Computed values

formula	space group	theory	remark	ΔHf [eV/atom]
C7H4Br2O	P21	LDA	doubtful: it includes the strain energy of another functional's geometry	-0.12
trigonal TiRe2S4Se2	P3m1, no. 156	rev-vdW-DF2	-	-0.58